| Formula | Symmetry | Theory | Result |
|---|---|---|---|
| cubic Zr₃Ni₆Ga₂ | Im3̄m, cubic | r²SCAN | interband ε2 (0.5 eV) 100; interband ε2 (0.75 eV) 61; interband ε2 (1 eV) 41; interband ε2 (1.25 eV) 25; interband ε2 (1.5 eV) 30; interband ε2 (2 eV) 29 |
| trigonal MgHg₄S₅ | P3m1, trigonal | r2SCAN + SOC | valence spin splitting 17 meV; valence spin splitting coefficient α 0.84 eV Å; conduction spin splitting 0.00 meV; conduction spin splitting coefficient α 0.48 eV Å |
| monoclinic PbPdBr₅ | C2/c, monoclinic | r2SCAN+rVV10 | net magnetic moment 0.0 μB/atom |
| orthorhombic Ba₂YF₇ | Pnma, orthorhombic | HSE06 | theoretical band gap 8.3 eV |
| erlichmanite (osmium disulfide) | - | r²SCAN | distance to the next valence band 0.00 eV |
| rhombohedral CsTl₂YI₆ | R3, rhombohedral | r2SCAN+rVV10 | mean Bader basin volume (Cs) 40.9 Å³; mean Bader basin volume (Tl) 34.2 Å³; mean Bader basin volume (Y) 16.2 Å³; mean Bader basin volume (I) 54.7 Å³ |
| triclinic GaAlBi | P1̄, triclinic | r²SCAN | plasma frequency 6.33 eV; rms Fermi velocity 9.80 ×10⁵ m/s; resistivity times mean free path 13.2 ×10⁻¹⁶ Ω m²; lowest plasma frequency 4.89 eV; highest plasma frequency 7.93 eV; resistivity times mean free path along best axis 9.04 ×10⁻¹⁶ Ω m² |
| ScMg4Pt15 | P4/mmm | r²SCAN | volume 15 Å³/atom |
| monoclinic Li₃Ni₂RuO₆ | C2/m, monoclinic | HSE06 | theoretical band gap 1.9 eV |
| tetragonal LaIr₂SnSb | P4/nmm, tetragonal | r²SCAN | nearest neighbours (Ir–Sb) 2.56 Å; nearest neighbours (Ir–Sn) 2.67 Å; nearest neighbours (La–Ir) 3.37 Å |
| monoclinic LiSnO(AsO₄) | C2/c, monoclinic | r2SCAN + SOC | valence spin splitting 0.00 meV; valence spin splitting coefficient α 0.00 eV Å; conduction spin splitting 0.00 meV; conduction spin splitting coefficient α 0.00 eV Å |
| monoclinic IrSnAs | P2₁/c, monoclinic | r²SCAN | absorption of a small sphere in water (400 to 700 nm) 10 μm²/μm³; absorption of a small sphere in water (700 to 1350 nm) 8.3 μm²/μm³ |